{"formula": "GeSiC", "sg": "#119", "xc": "r2SCAN meta-GGA", "volume [Å^3/atom]": 14.0}
{"formula": "BiSeBr", "sg": "P21/m", "xc": "HSE06+D3", "volume [Å^3/atom]": 32.7}